{"compound": "Fe2CrMoO6", "space_group": "R3", "method": "r²SCAN+U", "net magnetization [Bohr magnetons per atom]": 0.40}
{"compound": "MgNi2TeO6", "space_group": "R3", "method": "r²SCAN+U", "net magnetization [Bohr magnetons per atom]": 0.00}
{"compound": "Cs2Ti2O5", "space_group": "R32", "method": "DFT-r2SCAN", "net magnetization [Bohr magnetons per atom]": 0.00}
{"compound": "Fe3WN4", "space_group": "Pm-3m", "method": "DFT-r2SCAN", "net magnetization [Bohr magnetons per atom]": 0.00}